* monoclinic HfO2 (space group P21/c), C on O's site next to Lu on Hf's site, charge +3, at a 3-fold site of O, C1 symmetry, local vibrational mode: the highest of 3: PBEsol at r2SCAN's lattice (remark: its lab check passed, but had no case like this; the structure may be metastable in r2SCAN) wave number within the harmonic approximation 1261 cm⁻¹